Computed values

| Crystal | Space group | Case | Functional | Median mean free path of heat-carrying phonons [nm] | Median heat-carrier speed [km/s] | Thermal-conductivity-weighted median phonon lifetime [ps] |
|---|---|---|---|---|---|---|
| Ba1 K2 O7 Ta2 | I4/mmm | at 600 K | r2SCAN meta-GGA | 6.1 | 2.6 | 2.3 |
| Mn3 Ni2 | P4/mmm | at 300 K | r2SCAN meta-GGA | 16 | 2.6 | 6.5 |